Ba2NiIr3O12 (space group C2/m)
functional: r2SCAN+U
states at Fermi level with spin-orbit coupling: 0.32 per eV per atom

W3Te2S4 (space group P3m1)
functional: r2SCAN+rVV10
states at Fermi level with spin-orbit coupling: 0.08 per eV per atom

Rb2PaIr3O12 (space group R-3m)
functional: r2SCAN
states at Fermi level with spin-orbit coupling: 0.11 per eV per atom

PbSnSe2 (space group P4/mmm)
functional: r2SCAN+rVV10
states at Fermi level with spin-orbit coupling: 0.014 per eV per atom

Bi4Se2S (space group R-3m)
functional: r2SCAN+rVV10
states at Fermi level with spin-orbit coupling: 0.07 per eV per atom

Yb4Rh7As6 (space group Im-3m)
functional: r2SCAN
states at Fermi level with spin-orbit coupling: 1.62 per eV per atom

Ca2HgPb (space group Fm-3m)
functional: r2SCAN
states at Fermi level with spin-orbit coupling: 0.04 per eV per atom

Ti5AuZn4 (space group Pmmm)
functional: r2SCAN
states at Fermi level with spin-orbit coupling: 0.51 per eV per atom

Ba2PtAl2 (space group R-3m)
functional: r2SCAN
states at Fermi level with spin-orbit coupling: 0.61 per eV per atom

SrAu3Bi3 (space group P63/m)
functional: r2SCAN+rVV10
states at Fermi level with spin-orbit coupling: 0.28 per eV per atom

Ba2RuIr3O12 (space group Cm)
functional: r2SCAN
states at Fermi level with spin-orbit coupling: 0.30 per eV per atom

CaInIrO6 (space group P-31c)
functional: r2SCAN
states at Fermi level with spin-orbit coupling: 0.37 per eV per atom

Cs2NaTlBi2 (space group Ibam)
functional: r2SCAN+rVV10
states at Fermi level with spin-orbit coupling: 0.16 per eV per atom

BiFeO (space group P2/c)
functional: r2SCAN+rVV10
states at Fermi level with spin-orbit coupling: 0.29 per eV per atom

CsTl2Bi (space group Pmmn)
functional: r2SCAN+rVV10
states at Fermi level with spin-orbit coupling: 0.07 per eV per atom

Ba2Zn2I (space group R-3m)
functional: r2SCAN+rVV10
states at Fermi level with spin-orbit coupling: 0.63 per eV per atom

Bi2MgIrO6 (space group P21/c)
functional: r2SCAN
states at Fermi level with spin-orbit coupling: 0.08 per eV per atom

SbTe (space group Imm2)
functional: r2SCAN+rVV10
states at Fermi level with spin-orbit coupling: 0.014 per eV per atom

Ba2TaO4 (space group C2/m)
functional: r2SCAN+rVV10
states at Fermi level with spin-orbit coupling: 0.11 per eV per atom

Hf5Ga3 (space group P63/mcm)
functional: r2SCAN
states at Fermi level with spin-orbit coupling: 0.68 per eV per atom

SrCaHgPb (space group F-43m)
functional: r2SCAN
states at Fermi level with spin-orbit coupling: 0.017 per eV per atom

Ca5Si2Bi2 (space group Cmce)
functional: r2SCAN+rVV10
states at Fermi level with spin-orbit coupling: 0.63 per eV per atom

Rb2GdIrO6 (space group Fm-3m)
functional: r2SCAN
states at Fermi level with spin-orbit coupling: 0.34 per eV per atom

Sr2HfIrO6 (space group Fm-3m)
functional: r2SCAN
states at Fermi level with spin-orbit coupling: 0.23 per eV per atom

NaCaTlPb (space group F-43m)
functional: r2SCAN
states at Fermi level with spin-orbit coupling: 0.07 per eV per atom

Y5Te2 (space group C2/c)
functional: r2SCAN+rVV10
states at Fermi level with spin-orbit coupling: 0.73 per eV per atom

BiAsSe (space group C2/m)
functional: r2SCAN+rVV10
states at Fermi level with spin-orbit coupling: 0.017 per eV per atom

LiCa2IrO6 (space group P21/c)
functional: r2SCAN
states at Fermi level with spin-orbit coupling: 0.24 per eV per atom

Mn2IrBr8 (space group C2/m)
functional: r2SCAN+U+rVV10
states at Fermi level with spin-orbit coupling: 0.15 per eV per atom

LiUNpSe4 (space group Imma)
functional: r2SCAN+rVV10
states at Fermi level with spin-orbit coupling: 0.22 per eV per atom

Y4PtBi (space group P21/m)
functional: r2SCAN
states at Fermi level with spin-orbit coupling: 0.54 per eV per atom

CaLa5Bi6 (space group C2/m)
functional: r2SCAN+rVV10
states at Fermi level with spin-orbit coupling: 0.31 per eV per atom